First-principles data

crystal & symmetry & method & electronic density of states near the Fermi level (within about 0.2 eV) [states/eV per atom] \\
\hline
Cs$_{2}$PdF$_{4}$ & I4/mmm, tetragonal & DFT (LDA) & 0.234 \\